Calculated properties

We ran r2SCAN, harmonic on Nb4Ga2C (Fd-3m) and found that its min ω_opt(Γ) (r2SCAN, < 0 if imaginary) is -90 cm^-1, its frequency of the top phonon branch at Γ at the r2SCAN level, ignoring LO-TO splitting is 571 cm^-1, its lowest cell-doubling phonon frequency (r2SCAN, negative if imaginary) is -68 cm^-1, its max. imag. phonon freq. (r2SCAN, listed as negative, 0 if none) is -90 cm^-1 and its maximum phonon energy ħω_max (r²SCAN) is 571 cm^-1.
When BaRh2In5 (Immm, No. 71) is calculated with r2SCAN, harmonic, the min ω_opt(Γ) (r2SCAN, < 0 if imaginary) is 41 cm^-1, the frequency of the top phonon branch at Γ at the r2SCAN level, ignoring LO-TO splitting is 240 cm^-1, the lowest cell-doubling phonon frequency (r2SCAN, negative if imaginary) is 34 cm^-1, the max. imag. phonon freq. (r2SCAN, listed as negative, 0 if none) is 0 cm^-1, the maximum phonon energy ħω_max (r²SCAN) is 243 cm^-1 and the avg. phonon freq. (DFT, r2SCAN) is 110 cm^-1.